{"formula": "RbKMg2Sb2", "sg": "P4mm", "xc": "r²SCAN+rVV10", "hole effective mass in the ab plane [mₑ]": 0.42, "hole eff. mass (c direction) [mₑ]": 12}